First-principles data

| formula | symmetry | functional | result |
|---|---|---|---|
| Fe4Zn | Fmmm | r2SCAN, with independent particles | film's extinction coefficient k at 365 nm 2.62; film's refractive index n at 365 nm 2.60 |
| Ca6Mg2N | Fm-3m | DFT (r2SCAN) | formation energy -0.4 eV per atom |
| LiSr3In | Cmcm | r2SCAN+rVV10 | volume 38 Å³ per atom |
| Cu2CdSiSe2S2(0 1 0) surface | Pmn21, no. 31 | DFT (r2SCAN) | surface energy 0.2 J/m² |